First-principles data

Calculations on Ca6Ta7N14 (R-3, No. 148) with DFT (r2SCAN) yield a calculated density of 8.48 g/cc, an energy relative to the most stable decomposition products of 12 meV per atom, a cohesive energy of 6.43 eV per atom and a density of states at the Fermi energy of 0.27 per eV per atom. With r2SCAN+rVV10, we obtain for PtSe4 (P21/c) a plasma frequency for light polarized along a of 1.47 eV, a plasma frequency along the b axis of 1.69 eV, a c-axis plasma frequency of 1.65 eV and a largest principal value of the plasma frequency tensor of 1.71 eV. With r2SCANh, we obtain for NdPaO4 (R-3m, No. 166) a static εr of 20.4. With DFT (r2SCAN), we obtain for Na5LiAl2F12 (R3) a modulus of rigidity of 28 GPa and an elastic modulus of 72 GPa. With Boltzmann equation in r2SCAN, we obtain for Ba4Zn4Sn19 (I-43m) (temperature: 300) a mean fractional phonon linewidth at T = 300 K from r²SCAN Boltzmann transport calculations of 1.85 %. Calculations on NiCuAl3 (Cmcm, No. 63) with DFT (PBEsol) yield an electrical resistivity of a square nanowire 8 nm wide at 300 K of 18.0 micro-ohm cm. Calculations on ZrBeC (P6_3/mmc, No. 194) with DFT (PBEsol) yield a ρph(300 K) along the most conductive axis of 6.27 micro-ohm cm, a resistivity anisotropy ρ_max/ρ_min of 1.30, a phonon-limited electrical resistivity at 77 K from the Ziman formula of 0.41 micro-ohm cm, a temperature coefficient of the phonon-limited resistivity at 300 K of 0.477 % per K, a τ_Drude(300 K) of 38.8 fs and a PBEsol plasma energy of 4.31 eV. With DFT (r2SCAN), we obtain for Cu3Ga3Al (P3m1, No. 156) a calculated E_gap of 0.00 eV. With DD-RSH-CAM with spin-orbit coupling, we obtain for SrThAs2 (Fd-3m) a calculated DD-RSH-CAM Eg(min. direct) − Eg(fundamental) of 0.00 eV. Calculations on a LiVO3(11-23) slab (R3c, No. 161) with r2SCAN+rVV10 yield a specific surface energy of 0.93 J/m². With DFT (r2SCAN), we obtain for Ba3LaAlTiO8 (Pc) a magnetic moment per atom of 0.00 Bohr magnetons per atom. With r2SCAN+U, we obtain for Mn2SnO6 (P-31m, No. 162) a ΔEf of -1.88 eV per atom. Calculations on NaAsS2 (Cc, No. 9) with r2SCAN+rVV10 yield a ΔEf of -0.72 eV per atom. With first-order quasi-harmonic phonons in HSE06 (with r2SCAN's k-mesh correction), we obtain for phenacite-type Ge3N4 a vibrationally corrected HSE06 volume V at T = 300 K of 12.37 A^3/atom and a HSE06 share of the thermal expansion from γ > 0 modes offset by γ < 0 modes at 300 K of 29 %. With DFT (r2SCAN), we obtain for TiNbN4 (Cmcm) a calculated density of 4.80 g/cc, a cohesive energy of 6.00 eV per atom and a density of states at the Fermi energy of 0.441 per eV per atom. With r2SCAN+rVV10, we obtain for Li2CdZnBi2 (P-4m2, No. 115) a bulk elastic modulus of 40 GPa. Calculations on GaHfNbO6 (Pc, No. 7) with hybrid DFT (HSE06) yield a magnetic moment per atom of 0.00 Bohr magnetons per atom. Calculations on La3Tm (P6_3/mmc, No. 194) with DFT (r2SCAN) yield a cell volume per atom of 36.4 A^3/atom. Calculations on SnS (P2_13, No. 198) (temperature: 300, carriers: holes, doping: 19) with AMSET, without screening, in r2SCAN with spin-orbit coupling yield a μp at 300 K from AMSET of 16 cm2/V·s, a S (AMSET, p = 10¹⁹ cm⁻³, T = 300 K) of 453 μV K⁻¹ and a p-type PF_max (AMSET, 300 K) of 17.1 μW/(cm K²). When SnS (Pnma) is measured, the hole mobility is 90 cm²/(V s) (single crystal, 1e+18 carriers per cm³, 300 K, p-type). With r2SCAN+U, we obtain for CuFeO2 (I-4m2) a bulk elastic modulus of 106 GPa. Experimentally, CuFeO2 (delafossite, R-3m) has a bulk modulus of 156 GPa (powder, 3rd-order Birch-Murnaghan fit, high-pressure XRD). With DD-RSH-CAM with spin-orbit coupling, we obtain for perovskite KTaO3 a calculated E_gap of 4.45 eV. Experimentally, it has a band gap of 3.6 eV (n-type). Calculations on the (0001) surface of Mo2CCl2 (P-3m1) with r2SCAN+rVV10 yield a specific surface energy of 0.16 J/m². With DFT (r2SCAN), we obtain for Li3Ag2Zn4 (P-3m1, No. 164) a magnetic moment per atom of 0.00 Bohr magnetons per atom. With DFT (r2SCAN), we obtain for a Mg2Pb(100) slab (P4_2/mnm, No. 136) (remark: perhaps lowered by a distortion) a specific surface energy of 0.33 J/m².